wurtzite aluminum nitride, V_Al-Hf_Al pair, charge 0, spin 1, about Cs symmetry, nucleus: N with 2 Al at 1.81 Å and 1 Hf at 1.95 Å, 3.31 Å from the atom with the most spin | HSE | a_iso(¹⁴N): 2.61 MHz | ¹⁴N anisotropic hyperfine constant b (A∥ = a + 2b): 1.05 MHz | e²Qq/h (¹⁴N): -1.30 MHz | asymmetry parameter η: 0.18 | ∫(ρ↑ − ρ↓) dV over the atom's Voronoi cell: 0.045 electrons | atomic s spin population ρ_s (PAW sphere): 0.002 electrons
α-cristobalite SiO2(101) with 4.9 OCH3 per nm², one impact of a neutral 25 eV Ar atom, incident along the normal, aimed at a point 0.1 Å from the highest Si atom, on a line that passes 1.24 Å from H 1.9 Å above the top and 1.33 Å from C 0.8 Å above the top, slab at 0 K, depths below the host's highest atom, negative above it | r2SCAN molecular dynamics (remark: one trajectory, not a mean) | depth of the projectile at t = 1.2 fs: -4.58 Å | depth of the projectile at t = 7.1 fs: -3.93 Å | depth of the projectile at t = 13 fs: -3.28 Å | depth of the projectile at t = 19 fs: -2.65 Å | depth of the projectile at t = 25.2 fs: -2.03 Å | depth of the projectile at t = 33 fs: -1.36 Å
corundum (alumina), point defect Sc_Al, net magnetization 1 μB (q = +1), 0 μB (q = 0) | HSE | (+/0) defect level above the top of the valence band: 0.18 eV | donor ionization energy (+/0): 7.93 eV
amorphous mixed oxide of indium, gallium and zinc in the atomic proportions 10:1:1, In atom (with a share of the trapped electrons; neighbours O at 2.09, 2.13, 2.20 and 2.20 Å; nearest metal In at 2.88 Å; 2.76 Å from the defect) at interstitial H (charge -1; as a hydroxyl; nearest metals In at 2.7 Å, In at 2.8 Å, In at 2.8 Å, In at 3.0 Å and In at 3.0 Å) | r2SCAN ΔSCF (remark: not checked against measurements; a learned potential made the glass; metals trap two of the electrons, and in HSE06 such forms are almost never as stable as charge +1; includes a lasting rearrangement of the glass; without the cell's charged background, about 0.2 eV higher per unit of positive charge) | In 3d core-level binding energy shift relative to the In average in the defect-free film: -0.06 eV
the reaction SiH2Cl2* → SiHCl2* + H* on Ru/Si-terminated CsCl-type RuSi(110) precovered with 12.3 O per nm², 0.97 nm² cell | harmonic transition-state theory on optB88-vdW//rev-vdW-DF2 (remark: the same calculation in rev-vdW-DF2 missed its lab check on clean surfaces' barriers; the layer has a lower arrangement that the search missed; the surface itself rearranges; the search may have missed a lower arrangement of the layer; may include a further rebuilding of the surface; any barrier to entering the layer is left out; no saddle, and the path may rise further) | log10(s_r) at 300 °C, with s_r the reactive sticking coefficient without blocking by the layer: -5.1
oxygen vacancy near the Si4O5N2/Si(001) interface, 4.7 Å deep in the a-Si4O5N2 layer measured from interface 1, bonded to 2 Si | TASK (remark: one site in one model; the defect moves or rebonds away from this site; its rebonding leaves an atom further out short of a bond; the same calculation in HSE06 missed its lab check) | thermodynamic transition level ε(+1/0) relative to the Si valence band maximum: 0.10 eV
a-InZnO (In:Zn = 2:1), In atom (bonded to 5 O; 3.98 Å from the defect) at interstitial H (charge +1; as a hydroxyl; nearest metals In at 2.6 Å, In at 2.6 Å, In at 2.7 Å, Zn at 2.8 Å and Zn at 2.9 Å) | HSE06 on r2SCAN geometries (remark: such values missed their lab check, which had only other elements; a learned potential made the glass) | ¹¹⁵In quadrupolar coupling constant C_Q: 330 MHz
beta-gallium oxide (#12), V_O-S_O pair, at O sites with 3 Ga neighbors (average 1.91 Å) and 4 Ga neighbors (average 2.01 Å), spin moment 1 μB in the +3 charge state and 0 μB in the +2 charge state | HISS (remark: one charge is never the lowest (negative U); the same atoms are lower as another defect; the pair isn't bound at some charges; this method missed its lab check) | (3+/2+) defect level above the top of the valence band: 0.90 eV | (3+/2+) defect level below the bottom of the conduction band: 4.49 eV